{"compound": "La2PN", "space_group": "P2/c", "system": "at 600 K", "method": "r2SCAN", "third-order force as a percentage of the second-order force for classical thermal displacements": 22, "Γ_4ph as a percentage of Γ_total for heat-carrying phonons": 6, "percent of lattice heat conduction due to interband phonon tunneling": 16}
{"compound": "InZnAsSe", "space_group": "R3m", "system": "T = 600 K", "method": "r2SCAN+rVV10", "third-order force as a percentage of the second-order force for classical thermal displacements": 28, "Γ_4ph as a percentage of Γ_total for heat-carrying phonons": 27, "percent of lattice heat conduction due to interband phonon tunneling": 3}